Simulation summary

With MS1, we obtain for a sheet of As2Se3 (P-3m1) (2 layers) an electron affinity of 4.51 eV.
Calculations on Zr2Ta3Si4 (P21/c) with MACE-MPA-0 (machine-learned potential) yield a formation energy of -0.81 eV per atom.
Calculations on Ru substituting for Ag in AgAlO2 (P63/mmc) (1 in 8) with DFT (LDA) (remark: doubtful: the moment doesn't fit the electron count, so bands are partly filled on this k-mesh) yield a theoretical widest gap near the Fermi level of 0.359 eV and a theoretical gap between filled and empty levels of 0.000 eV. When undoped AgAlO2 (orthorhombic β, Pna21) is measured, the band gap is 2.95 eV.
Calculations on a (11-20)-oriented Fe2Co3Pd3 surface (P3m1) (d_slab = 5.3 Å) with HISS yield a theoretical band gap of 0.00 eV.
With DFT-r2SCAN, we obtain for the point defect S_C (next to 2 Hf, 3 Ta and 1 V) in HfTa4VC4 (P2/m) (substitution level 1/16) a substitution energy of 1.34 eV.
With DFT-HSE06, we obtain for a (10-10) thin film of Y3PSe2 (approx. thickness: 14 Å, orientation: {211} (parent cubic basis), substitution: In for outermost Y) a work function of 4.08 eV.
Calculations on the point defect I_Te in AgInSeTe (R3m) (substitution level 1/7) with PET-OMat-S (machine-learned potential) yield a substitution energy of -0.47 eV.
With DFT-r2SCAN, we obtain for Fe2Te3Se (Pm) a lattice constant a of 5.140 Å, a lattice constant b of 3.817 Å and a lattice constant c of 6.133 Å.
With PBEsol+SOC, we obtain for the point defect Mo_Te (4-fold site) in digallium pentatelluride (I4/m) (substitution level 1/20) a net spin moment of the cell of 3.994 μB, a largest spin moment on one atom of 3.061 μB and a largest orbital moment on one atom, in size of 0.003 μB.
Calculations on the neutral point defect W_Ta (site 1 of 2) in V2WTa2C5 (R3m) (40-atom simulation cell) with SOGGA (remark: doubtful: the cells may differ in a second way, such as a distortion that only some of them made, so their differences needn't come from the stated change) yield a density of states within about 0.4 eV of the Fermi level of 0.454 states/eV per atom.
Calculations on a (001)-oriented Mg4Co surface (C2/c) (d_slab = 11.7 Å) with HISS yield a theoretical band gap of 0.00 eV.
With DFT-HSE06, we obtain for MgCu2SiS2Te2 (Fmm2) a shear modulus (Hill average) of 25.35 GPa, a Young's modulus (Hill average) of 66.22 GPa, a Poisson's ratio (Hill average) of 0.306, a longitudinal speed of sound in a polycrystal of 4.488 km/s, a transverse speed of sound in a polycrystal of 2.372 km/s and an elastic Debye temperature of 277.7 K.
Calculations on the point defect S_Te in hexagonal cadmium telluride (substitution level 1/18) with PET-OMat-S+D3(BJ) (machine-learned potential) yield a substitution energy of -0.50 eV.
With DFT-PBEsol, we obtain for YScAu2Ga2 (P-3m1) a density of states within about 0.2 eV of the Fermi level of 0.433 states/eV per atom, a shear modulus (Hill average) of 54.93 GPa, a Young's modulus (Hill average) of 140.6 GPa, an elastic constant C11 of 226.9 GPa, an elastic constant C12 of 99.49 GPa and an elastic constant C13 of 55.39 GPa.
With DFT-PBEsol, we obtain for Pb3PdO4 (I4/mmm) a density of states within about 0.4 eV of the Fermi level of 0.079 states/eV per atom.
With DFT-r2SCAN, we obtain for Ta4Nb4Cr12CoNi3 (C2/m) (remark: doubtful: the cells may be in different spin or electronic states, so their differences needn't come from the stated change) a formation energy of 0.07 eV per atom.
With SevenNet-l3i5 (machine-learned potential), we obtain for BaPbHfZrO6 (Cm) a formation energy of -2.90 eV per atom.
Calculations on YRu2GeC (Cmcm) with DFT-HSE06 yield a bulk modulus of 184 GPa.
With DFT-PBEsol, we obtain for a neutral Cd-on-Hg antisite (site 2 of 2) in Cd2Hg3Te5 (Cm) (30-atom cell, from the pure elements) a formation energy of -0.47 eV.
With DFT-PBEsol, we obtain for CaGa2Sn (Pnma) a density of states within about 0.4 eV of the Fermi level of 0.277 states/eV per atom.
Calculations on a (311)-oriented L12 Pt3Ag surface (Pm-3m) (d_slab = 4.8 Å) with DFT-r2SCAN yield a work function of 5.40 eV.
Calculations on Pb8Se3Te2S3 (P2/m) with WC (remark: doubtful: it includes the strain energy of another functional's geometry) yield an energy of mixing from Pb8Se3Te5 and Pb8Se3S5 in the P2/m structure of 33.66 meV/atom.
With DFT-HSE06, we obtain for the point defect Ag_Os in Os2B3 (P63/mmc) (substitution level 1/16) a density of states within about 0.4 eV of the Fermi level of 0.126 states/eV per atom.
Calculations on a (110)-oriented LaTaN2O surface (Pmc21) (d_slab = 9.9 Å) with DFT-HSE06 yield a mean distance to the nearest neighbour of 2.006 Å, a distance between the film's outermost nuclei of 10.47 Å and a shortest distance between two atoms of 1.819 Å.
With HISS, we obtain for GaAlS3 (Pnma) a theoretical band gap of 4.34 eV.
Calculations on the neutral point defect V_Fe in FeCo3Si4 (R3) (32-atom supercell, referenced to the pure elements) with DFT-r2SCAN yield a formation energy of 0.64 eV.
Calculations on the (010) surface of Mg2Ir3Zn3 (Amm2) (5.9 Å film) with DFT (LDA) yield a density of states within about 0.2 eV of the Fermi level of 0.733 states/eV per atom.
Calculations on a (11-20)-oriented In2Ga2BAs5 surface (R3m) (d_slab = 8.0 Å) with PET-MAD-S 1.6 (machine-learned potential) yield a surface energy of 0.41 J/m².
Calculations on the point defect Hf_Zr in WC-type zirconium monotelluride (substitution level 1/18) with DFT-PBEsol yield a substitution energy of 0.49 eV.
With DFT-HSE06, we obtain for a (001)-oriented TaRhP surface (Pnma) (d_slab = 14.3 Å) a density of states within about 0.2 eV of the Fermi level of 0.523 states/eV per atom.
With DFT-r2SCAN, we obtain for Ti3CrN4 (R-3m) an elastic constant C13 of 166.1 GPa, an elastic constant C33 of 490.1 GPa, an elastic constant C44 of 212.9 GPa, a largest spin moment on one atom of 2.388 μB, a Poisson's ratio (Hill average) of 0.220 and a longitudinal speed of sound in a polycrystal of 9.895 km/s.
Calculations on Rh substituting for Ti in half-Heusler TiPtGe (F-43m) (1 in 8) with DFT-HSE06 (remark: doubtful: it includes the strain energy of another functional's geometry) yield a substitution energy of 3.93 eV.